Computed values

formula & space group & case & theory & remark & result \\
\hline
LaAu & P63/mmc & on the lattice of LaPt & r2SCAN+rVV10 & - & density of states within about 0.2 eV of the Fermi level 1.192 states/eV per atom; mean Fermi velocity 3.208 10⁵ m/s \\
orthorhombic Zr4Ti2VBi & Amm2 & - & HSE12s & - & density of states within about 0.2 eV of the Fermi level 0.654 states/eV per atom \\
Ru2Al3 & I4/mmm & at 7.5 GPa & HSE06 & - & density of states within about 0.2 eV of the Fermi level 0.180 states/eV per atom \\
monoclinic NbWMo & C2/m & - & PBEsol & doubtful: the average over energy may be far from the value at the Fermi level itself, and can even change the other way & density of states within about 0.2 eV of the Fermi level 0.486 states/eV per atom \\
orthorhombic Ta3Co & Cmcm & - & GAM & doubtful: a missing or small moment may come from starting with too little spin, or none & density of states within about 0.2 eV of the Fermi level 1.115 states/eV per atom \\
cubic Cu2O & Fm-3m & - & rMS-RPBEl & - & density of states within about 0.2 eV of the Fermi level 1.473 states/eV per atom; mean Fermi velocity 1.072 10⁵ m/s \\
monoclinic Nb2Mo5 & C2/m & +3% (001) biaxial strain & LDA & - & density of states within about 0.2 eV of the Fermi level 0.542 states/eV per atom \\
monoclinic CaLaY2Te4 & P2/m & uniaxial strain ε = -0.8% along [001] & r2SCAN & - & density of states within about 0.2 eV of the Fermi level 0.526 states/eV per atom; energy relative to the unstrained cell 0.330 meV/atom; uniaxial stress, positive in tension -0.410 GPa \\
cubic TiPdNiGa & F-43m & - & LDA (VWN) & - & density of states within about 0.2 eV of the Fermi level 0.843 states/eV per atom; mean Fermi velocity 2.810 10⁵ m/s \\
orthorhombic Hf2ZnAl & Pmmm & - & r2SCAN & - & density of states within about 0.2 eV of the Fermi level 0.655 states/eV per atom; mean Fermi velocity 3.557 10⁵ m/s \\
tetragonal ScIrRh2 & P4/mmm & - & HSEsol & - & density of states within about 0.2 eV of the Fermi level 0.662 states/eV per atom; mean Fermi velocity 5.155 10⁵ m/s \\
Sc2BC2 & I4/mmm & - & AM05 & - & density of states within about 0.2 eV of the Fermi level 0.365 states/eV per atom \\
tetragonal TiFe3Al2 & P4/mmm & -2.4% (001) biaxial strain & MN15-L & doubtful & density of states within about 0.2 eV of the Fermi level 0.926 states/eV per atom; spin polarisation near the Fermi level -69.59 %; largest spin moment on one atom 2.524 μB \\
Zr2Ti2Zn & Cmmm & - & optB88-vdW & - & density of states within about 0.2 eV of the Fermi level 1.258 states/eV per atom \\
rhombohedral AgZnIn2 & R-3m & - & LDA & - & density of states within about 0.2 eV of the Fermi level 0.316 states/eV per atom \\
tetragonal CsKGa2Pb2 & P4mm & - & r2SCAN & doubtful: the k-mesh, or the interpolation on it, may be too coarse & density of states within about 0.2 eV of the Fermi level 0.216 states/eV per atom \\